{"compound": "β-Si3N4(0001) functionalized with 6.0 NH2 and 6.0 NH per square nanometer", "system": "reaction N-SiH2(NHtBu)* + N → N-SiH(NHtBu)* + NH (hydrogen abstraction by a radical; following N-H* + SiH2(NHtBu)2 → N-SiH2(NHtBu)* + tBuNH2; the grafted Si is bonded to one NH of the surface), 1.50 nm² cell", "method": "r²SCAN+rVV10", "remark": "not checked against measurements; no other adsorption site was searched", "binding energy of the reactant to the surface (negative if bound) [eV]": -0.17}
{"compound": "α-cristobalite SiO2(101) surface with a single-silanol density of 4.9 nm⁻²", "system": "reaction O-ZnMe* + H → O-Zn(CH2)* + H2 (hydrogen abstraction by a radical; following O-H* + ZnMe2 → O-ZnMe* + CH4; the grafted Zn is bonded to one O of the surface), 1.63 nm² cell", "method": "ωB97M-V//r²SCAN+rVV10", "remark": "not checked against measurements", "E_ads of the unreacted molecule (negative = bound) [eV]": 0.06, "E_rxn (separated products vs. separated reactants) [eV]": 0.01, "ΔE_rxn from the separated reactants to the adsorbed products, prior to desorption [eV]": -0.09, "desorption energy E_des (gaseous product) [eV]": 0.10}
{"compound": "Si(111) surface with each topmost Si atom capped by a single OH", "system": "etch step (*Si)3Si(OH) + HF(g) → (*Si)2SiF(OH) + *SiH (HF breaking the Si-Si back bond), 1.15 nm² cell", "method": "r²SCAN+rVV10", "remark": "not checked against measurements", "adsorption energy ΔE_ads of the unreacted species (more negative = more strongly bound) [eV]": -0.82, "energy change on forming the product from the separated reactants [eV]": -0.82}
{"compound": "Ge(100)-(2×1), with one Br on each dimer atom", "system": "etch step (*Ge)2GeBr2 + HBr(g) → (*Ge)GeBr3 + *GeH (HBr breaking the Ge-Ge back bond; once the site has reacted with 1 HBr), 1.28 nm² cell", "method": "r²SCAN+rVV10", "remark": "not checked against measurements; includes the strain of a crowded layer", "adsorption energy ΔE_ads of the unreacted species (more negative = more strongly bound) [eV]": -0.24, "energy change on forming the product from the separated reactants [eV]": -0.15}